Calculated properties

Within DFT (r2SCAN), ScFe2SnO6 (space group R3, no. 146) is found to have a lattice constant a of 5.244 Å and a lattice constant c of 14.04 Å.
The (010) surface of Sc4CN (space group C2/m, no. 12) (4.9 Å film) was studied in DFT (r2SCAN), where its density of states within about 0.2 eV of the Fermi level equals 1.022 states/eV per atom.
Within MACE-MPA-0 (machine-learned potential), Fe2Co3Ga (space group P2/m, no. 10) is found to have a volume of 11.8 Å³ per atom.
An In_Ag center (site 3 of 3) in Ag2Cu (space group C2/m, no. 12) (1 in 24) was studied in DFT (r2SCAN), where its substitution energy equals -0.27 eV.
A C_N center in Zr2InN (space group P21/m, no. 11) (1 in 8) was studied in hybrid DFT (HSE06), where its density of states within about 0.4 eV of the Fermi level equals 0.418 states/eV per atom.
Ag6SnSb (space group P4/mmm, no. 123) was studied in DFT (r2SCAN), where its lattice constant a equals 4.238 Å and its lattice constant c equals 8.497 Å.
The (0001) surface of Mg4In3 (space group P63/m, no. 176) (7.9 Å film) was studied in DFT-PBEsol, where its work function equals 3.83 eV.
Within EV93, Fe2IrRh6 (space group C2/m, no. 12) is found to have a computed band gap of 0.00 eV.
Within DFT (r2SCAN), ordered Ba0.5Sr0.5In2P2 (space group P2/m, no. 10) is found to have an electron effective mass of 0.09 electron masses.
The (010) surface of double perovskite Ca2NiWO6 (11.0 Å film) was studied in DFT-PBEsol, where its computed band gap equals 0.30 eV.
Within DFT-PBEsol, a (10-10) thin film of CoPt (about 9 Å thick) is found to have a lattice constant a of 2.661 Å, a lattice constant b of 8.540 Å, a mean distance to the nearest neighbour of 2.469 Å and a height between the outermost atoms of 7.252 Å.
Within DFT (r2SCAN), a Sb_Sn center (next to 4 Ge) in Sn2Si4CGe5 (space group R3, no. 146) (12.5% Sb) is found to have a density of states within about 0.4 eV of the Fermi level of 0.172 states/eV per atom.
Within MACE-MPA-0 (machine-learned potential), CaBi2O4 (space group Fdd2, no. 43) is found to have a shear modulus (Hill average) of 21.69 GPa, a Young's modulus (Hill average) of 59.74 GPa, a Poisson's ratio (Hill average) of 0.377, a longitudinal speed of sound in a polycrystal of 3.873 km/s, a transverse speed of sound in a polycrystal of 1.721 km/s and an elastic Debye temperature of 225.3 K.
Sb substituting for Sn in Ba5In2Sn (space group Fmmm) (1 in 4) was studied in r2SCAN+SOC (remark: doubtful: it includes the strain energy of another functional's geometry), where its substitution energy equals -1.18 eV.
A v_Te^{0} center (site 2 of 6) in CdHg5Te6 (space group Pm, no. 6) (24-atom cell) was studied in DFT (r2SCAN), where its computed widest gap near the Fermi level equals 0.296 eV and its computed gap between filled and empty levels equals 0.296 eV.
The (010) surface of Ir2Si (space group Pnma) (4.0 Å film) was studied in DFT (r2SCAN), where its surface energy equals 2.43 J/m².
Within DFT-PBEsol, Ir10NiPd (space group I4/mmm, no. 139) is found to have a volume of 13.9 Å³ per atom.
Within mTASK, the (11-20) surface of ordered MgSe0.5Te0.5 (space group P3m1, no. 156) (13.2 Å film) is found to have an ionization energy of 6.26 eV.
Within HSEsol, an isolated sheet of ZrReSe4 is found to have a density of states within about 0.4 eV of the Fermi level of 0.311 states/eV per atom.
A Si_i^{0} center in BaCu2Si (space group Pmmn, no. 59) (32-atom cell, from the pure elements) was studied in PET-MAD-S 1.6 (machine-learned potential), where its formation energy equals 0.70 eV.
Within PBEsol+SOC, Hf2VS4Te2 (space group C2/m, no. 12) is found to have a magnetic moment of 0.17 μB per atom.
The (100) surface of Ba6Mg2In (space group Fmmm, no. 69) (12.1 Å film) was studied in hybrid DFT (HSE06), where its work function equals 2.53 eV.
ordered Sn0.2Ge0.8S0.6Te0.4 (space group R3m, no. 160) was studied in PET-OMAD-S (machine-learned potential), where its shear modulus (Hill average) equals 18.16 GPa, its Young's modulus (Hill average) equals 47.73 GPa, its elastic constant C11 equals 90.93 GPa, its elastic constant C12 equals 27.00 GPa, its elastic constant C13 equals 31.06 GPa and its elastic constant C33 equals 45.13 GPa.
Within hybrid DFT (HSE06), a v_W^{0} center (next to 8 W) in ordered W0.75Mo0.25 (space group Fm-3m, no. 225) (32-atom cell) (remark: doubtful) is found to have a density of states within about 0.4 eV of the Fermi level of 0.326 states/eV per atom.